First-principles data

PBEsol predicts that Ta2O5 (Cmmm, no. 65) ((001) plane strained biaxially by +0.5%) has a maximum first-shell Ta–neighbour separation r_max of 2.206 Å and a relative change in the (001) interplanar spacing of -0.054 %.
PBE predicts that M'-YTaO4 (P2/c, no. 13) ((001) plane strained biaxially by -0.8%) has a maximum first-shell Ta–neighbour separation r_max of 2.221 Å and a relative change in the (001) interplanar spacing of 0.527 %.